Simulation summary

Task: estimate the r2SCAN result for F7Na3Pt (Cm, No. 8).
Answer: average volume per atom 13.6 Å^3/atom